When PbAl2HfO6 (Imm2) (-3% biaxial strain in the (010) plane, other dimensions held) is calculated with DFT (PBE), the electron band mass is 1.03 m_0. When Ga4P3As (Cm, no. 8) (-3% strain applied along the [010] axis) is calculated with DFT (PBEsol), the electron band mass is 0.18 m_0. We ran DFT (LDA) on AlB3N4 (Pm) and found that its electron band mass is 0.63 m_0. When InGa3Al2P2As4 (P1, no. 1) (+1% strain applied along the [100] axis) is calculated with DFT (PBEsol), the electron band mass is 0.07 m_0. We ran DFT (PBE) on Li3Br2I (I4/mmm, no. 139) and found that its electron band mass is 0.35 m_0. When SrSe (Fm-3m) (+2.4% shear strain between [001] and [110]) is calculated with DFT (r2SCAN) (remark: doubtful), the electron band mass is 0.39 m_0. We ran PBE+D3(BJ) on Si2GeO6 (C222, no. 21) ((010) plane strained biaxially by +2%, remaining dimensions unchanged) and found that its electron band mass is 0.54 m_0. When Cs2AlGaS4 (C2, no. 5) is calculated with DFT (r2SCAN), the electron band mass is 0.39 m_0. We ran LDA+U on KLaTi2O6 (Fm-3m, no. 225) and found that its electron band mass is 0.61 m_0. When InScAl2O6 (Cm) is calculated with DFT (r2SCAN), the electron band mass is 0.41 m_0. When WMoSe2Te2 (P-6m2, no. 187) is calculated with DFT (LDA), the electron band mass is 0.67 m_0. We ran DFT (LDA) on GeTi3O8 (P312) (-1.5% uniaxial strain along [0001]) and found that its electron band mass is 1.44 m_0. When CsYMoWO8 (P3m1, no. 156) is calculated with DFT (PBE), the electron band mass is 1.54 m_0. We ran DFT (PBEsol) on Na2O (Fm-3m, no. 225) (+1.5% [001]/[110] shear strain) and found that its electron band mass is 0.32 m_0. We ran DFT (PBEsol) on HfPtS2Se2 (Pm) (+6.75% shear strain between [010] and [100]) (remark: doubtful: the gap is so narrow that the bands may be inverted) and found that its electron band mass is 0.51 m_0. When an isolated sheet of WMoSe4 is calculated with DFT (PBE), the electron band mass is 0.45 m_0.